{"formula": "Cd4Hg2SSe5", "sg": "P3m1", "case": "Cl-on-Se substitution (site 5 of 5), 1/15 substitution", "xc": "r2SCAN meta-GGA", "unit-cell edge length a [Å]": 4.347, "lattice parameter c [Å]": 21.25, "mean dopant-site bond length (CN = 4) [Å]": 2.909, "change in average atomic volume [%]": 1.296}
{"formula": "C", "sg": "Fd-3m", "case": "substitutional Sb dopant, 1/54 substitution", "xc": "DFT (PBE)", "unit-cell edge length a [Å]": 3.646, "mean dopant-site bond length (CN = 4) [Å]": 1.898, "change in average atomic volume [%]": 6.185}
{"formula": "Ni7Pt", "sg": "Fm-3m", "case": "Au-on-Ni substitution (next to 12 Ni), x_Au = 3.57%", "xc": "DFT (PBE)", "unit-cell edge length a [Å]": 7.225, "mean dopant-site bond length (CN = 12) [Å]": 2.628, "change in average atomic volume [%]": 1.632}
{"formula": "GaAl5P3As3", "sg": "P3m1", "xc": "r2SCAN meta-GGA", "unit-cell edge length a [Å]": 3.943, "lattice parameter c [Å]": 19.30}